| Compound | Space group | Case | Functional | Remark | Result |
|---|---|---|---|---|---|
| a-HfO₂/ML-WS₂ | - | Hf atom (bonded to 6 O at 2.05 to 2.23 Å; 2.4 Å from the defect's centre; 5.6 Å into the amorphous HfO2 from the interface) at an O vacancy (charge +2; 6.2 Å into the amorphous HfO2 from the interface) in a stack | HSE06 ΔSCF on HSE06+D3(BJ) geometries | atoms' shifts narrowly missed their lab check; one small model of the interface; includes a wider rearrangement of the stack; the frozen core made Hf's shifts 21% too large in test molecules | Hf 4f BE shift (reference: mean peak position inside the amorphous HfO₂, defect absent) 1.00 eV |
| Pt(111)/m-HfO₂(010)/Pt(111) MIM stack | - | Hf atom (bonded to 5 O at 1.99 to 2.25 Å, 1 F at 2.11 Å and 1 Pt at 3.20 Å; bonded to the added F; 3.0 Å into the monoclinic HfO2(010) from the electrode's outer plane) at F on O's site (2.4 Å into the monoclinic HfO2(010) from the electrode's outer plane) in a stack | r2SCAN ΔSCF | atoms' shifts narrowly missed their lab check; one small model of the interface; the shift's zero is unsure by a few tenths of an eV; the frozen core made Hf's shifts 21% too large in test molecules | ΔBE(Hf 4f) vs. the defect-free m-HfO₂(010) mean at 3–5.5 Å from the metal 0.07 eV |
| alpha-quartz SiO₂ | - | vacancy-Hf pair (V_O–Hf_Si), charge +2, atom: Hf with 6 O at 1.88 to 2.59 Å, part of the defect | PBEsol ΔSCF on r2SCAN geometries | such values missed their lab check, which had only other elements; an unsure alignment; the frozen core may make Hf's shifts 10 to 20% too large | Hf 4f core-level binding energy shift relative to substitutional Hf on the Si site in charge state 0 1.98 eV |
| (001)Si/HfO₂ structure | - | Hf atom (bonded to 5 O at 1.96 to 2.17 Å and 1 Si at 3.08 Å; 1.9 Å from the defect's centre; 2.1 Å into the amorphous HfO2 from the interface) at an O vacancy (charge 0; 1.0 Å into the amorphous HfO2 from the interface) in a stack | PBEsol ΔSCF on HSE06 geometries | atoms' shifts narrowly missed their lab check; one small model of the interface; a final state kept from drawing electrons into an empty level; the frozen core made Hf's shifts 21% too large in test molecules | Hf 4f BE shift vs. the same atom without the defect 0.11 eV; Hf 4f binding-energy shift excluding final-state screening, vs. the same atom with no defect 0.36 eV; final-state relaxation contribution to the Hf 4f BE shift vs. the same atom with no defect -0.25 eV |
| bixbyite In₂O₃ | Ia-3, No. 206 | F-Hf pair (Fᵢ–Hf_In), charge 0, on the In site with 6 O at 2.13 to 2.23 Å, atom: Hf with 6 O at 2.06 to 2.19 Å and 1 F at 2.10 Å, part of the defect | r2SCAN ΔSCF | such values missed their lab check, which had only other elements; the frozen core may make Hf's shifts 10 to 20% too large | Hf 4f core-level binding energy shift relative to substitutional Hf on the In site in charge state +1 -0.34 eV; initial-state contribution to the Hf 4f core-level shift relative to substitutional Hf on the In site in charge state +1 -0.36 eV; Hf 4f XPS shift due to final-state effects (referenced to hafnium substituting for indium in the +1 charge state) 0.02 eV |
| hexagonal La2O3 | P-3m1 | Hf on La's site next to Hf on La's site, charge 0, on the O site with 4 La at 2.37 to 2.45 Å, atom: Hf with 6 O at 2.10 to 2.16 Å, part of the defect | r2SCAN ΔSCF | such values missed their lab check, which had only other elements; the frozen core may make Hf's shifts 10 to 20% too large | Hf 4f core-level binding energy shift relative to substitutional Hf on the La site in charge state +1 -0.47 eV; initial-state contribution to the Hf 4f core-level shift relative to substitutional Hf on the La site in charge state +1 -0.19 eV; Hf 4f XPS shift due to final-state effects (referenced to hafnium substituting for lanthanum in the +1 charge state) -0.28 eV |
| beta-Ga₂O₃ | - | Mg-Hf pair (Mg_Ga–Hf_Ga), charge 0, on the Ga site with 6 O at 1.94 to 2.07 Å, atom: Hf with 6 O at 1.97 to 2.19 Å, part of the defect | r2SCAN ΔSCF | such values missed their lab check, which had only other elements; the frozen core may make Hf's shifts 10 to 20% too large | Hf 4f core-level binding energy shift relative to substitutional Hf on the Ga site in charge state +1 -0.53 eV; initial-state contribution to the Hf 4f core-level shift relative to substitutional Hf on the Ga site in charge state +1 -0.55 eV; Hf 4f XPS shift due to final-state effects (referenced to hafnium substituting for gallium in the +1 charge state) 0.02 eV |
| monoclinic HfO₂(010) sandwiched between Mo(110) electrodes with 5.6 additional O atoms/nm² | - | Hf atom (bonded to 7 O at 1.98 to 2.31 Å; bonded to the added O; 2.7 Å into the monoclinic HfO2(010) from the electrode's outer plane) at interstitial O (1.5 Å outside the electrode's outer plane) in a stack | PBEsol ΔSCF on r2SCAN geometries | atoms' shifts narrowly missed their lab check; one small model of the interface; without the defect, a final state screened by an electron from the metal, up to 1 eV under the poorly screened one; a final state screened by an electron from the metal, up to 1 eV under the poorly screened one; the frozen core made Hf's shifts 21% too large in test molecules | Hf 4f BE shift vs. the same atom without the defect -0.05 eV; Hf 4f binding-energy shift excluding final-state screening, vs. the same atom with no defect -0.30 eV; final-state relaxation contribution to the Hf 4f BE shift vs. the same atom with no defect 0.25 eV |
| TiN(111)/m-HfO₂(001)/TiN(111) stack | - | Hf atom (bonded to 5 O at 1.97 to 2.23 Å; bonded to the added O; 2.6 Å into the monoclinic HfO2(001) from the electrode's outer plane) at interstitial O (0.9 Å outside the electrode's outer plane) in a stack | r2SCAN ΔSCF | atoms' shifts narrowly missed their lab check; one small model of the interface; without the defect, a final state screened by an electron from the metal, up to 1 eV under the poorly screened one; a final state screened by an electron from the metal, up to 1 eV under the poorly screened one; the frozen core made Hf's shifts 21% too large in test molecules | Hf 4f BE shift vs. the same atom without the defect 0.04 eV |
| a-HfO₂/ML-WSe₂ | - | Hf atom (bonded to 6 O at 1.97 to 2.29 Å; 3.3 Å from the defect's centre; 3.2 Å into the amorphous HfO2 from the interface) at an O vacancy with added F (charge +1; 0.5 Å into the amorphous HfO2 from the interface) in a stack | PBEsol ΔSCF on HSE06+D3(BJ) geometries | atoms' shifts narrowly missed their lab check; one small model of the interface; includes a wider rearrangement of the stack; atoms move off their sites; the frozen core made Hf's shifts 21% too large in test molecules | Hf 4f BE shift vs. the same atom without the defect 0.06 eV; Hf 4f binding-energy shift excluding final-state screening, vs. the same atom with no defect 0.03 eV; final-state relaxation contribution to the Hf 4f BE shift vs. the same atom with no defect 0.03 eV |
| amorphous HfO2 on amorphous SiO2 | - | Hf atom (bonded to 8 O at 2.03 to 2.80 Å; bonded to the added O; 2.1 Å into the amorphous HfO2 from the interface) at interstitial O (charge -2; 2.8 Å into the amorphous HfO2 from the interface) in a stack | PBEsol ΔSCF on HSE06 geometries | atoms' shifts narrowly missed their lab check; one small model of the interface; includes a wider rearrangement of the stack; atoms move off their sites; the frozen core made Hf's shifts 21% too large in test molecules | Hf 4f BE shift (reference: mean peak position inside the amorphous HfO₂, defect absent) -0.49 eV; ΔE_init(Hf 4f) relative to the mean binding energy inside defect-free a-HfO₂ -0.54 eV; screening contribution to the Hf 4f binding-energy shift with respect to the average inside the a-HfO₂ without the defect 0.05 eV |
| monoclinic HfO2 | P21/c | interstitial Ta, charge +3, atom: Hf with 7 O at 2.03 to 2.33 Å and 1 Ta at 2.52 Å, 2.5 Å from the defect | r2SCAN ΔSCF | such values missed their lab check, which had only other elements; the ground state's spin is unsure; the frozen core may make Hf's shifts 10 to 20% too large; less sure, as charge may have moved towards the hole | Hf 4f binding energy shift with respect to the pristine bulk -0.82 eV; ΔEB(Hf 4f) due to final-state effects (vs. the pristine host) -0.55 eV |
| amorphous HfO2 on amorphous InGaZnO4 | - | Hf atom (bonded to 6 O at 1.98 to 2.29 Å; 2.3 Å from the defect's centre; 0.5 Å into the amorphous HfO2 from the interface) at an O vacancy (charge +2; 0.9 Å into the amorphous InGaZnO4 from the interface) in a stack | HSE06 ΔSCF | atoms' shifts narrowly missed their lab check; one small model of the interface; includes a wider rearrangement of the stack; the frozen core made Hf's shifts 21% too large in test molecules | Hf 4f BE shift (reference: mean peak position inside the amorphous HfO₂, defect absent) 0.59 eV |
| orthorhombic Hf₀.₅Zr₀.₅O₂(100) film on an amorphous SiO₂ substrate | - | Hf atom (bonded to 7 O at 2.05 to 2.60 Å and 1 Cl at 2.52 Å; bonded to the added Cl; 0.8 Å into the orthorhombic Hf0.5Zr0.5O2 from the interface) at an O vacancy with added Cl (charge -1; 0.6 Å into the orthorhombic Hf0.5Zr0.5O2 from the interface) in a stack | PBEsol ΔSCF on HSE06 geometries | atoms' shifts narrowly missed their lab check; one small model of the interface; the alloy is an ordered stand-in; the frozen core made Hf's shifts 21% too large in test molecules | Hf 4f BE shift vs. the same atom without the defect -0.35 eV; Hf 4f binding-energy shift excluding final-state screening, vs. the same atom with no defect 0.31 eV; final-state relaxation contribution to the Hf 4f BE shift vs. the same atom with no defect -0.66 eV |
| m-ZrO₂ | - | O-Hf pair (Oᵢ–Hf_Zr), charge -2, atom: Hf with 7 O at 2.04 to 2.33 Å, part of the defect | HSE06 ΔSCF on r2SCAN geometries | such values missed their lab check, which had only other elements; the frozen core may make Hf's shifts 10 to 20% too large | Hf 4f core-level binding energy shift relative to substitutional Hf on the Zr site in charge state 0 -0.36 eV |
| amorphous HfO₂/amorphous Al₂O₃ heterostructure | - | Hf atom (bonded to 6 O at 1.99 to 2.23 Å; 4.7 Å from the defect's centre; 1.6 Å into the amorphous HfO2 from the interface) at an O vacancy with added H (charge +3; 1.2 Å into the amorphous HfO2 from the interface) in a stack | PBEsol ΔSCF on HSE06 geometries | atoms' shifts narrowly missed their lab check; one small model of the interface; includes a wider rearrangement of the stack; atoms move off their sites; the passivant doesn't stay bonded at the defect; the frozen core made Hf's shifts 21% too large in test molecules | Hf 4f BE shift (reference: mean peak position inside the amorphous HfO₂, defect absent) 0.31 eV; ΔE_init(Hf 4f) relative to the mean binding energy inside defect-free a-HfO₂ 0.23 eV; screening contribution to the Hf 4f binding-energy shift with respect to the average inside the a-HfO₂ without the defect 0.08 eV |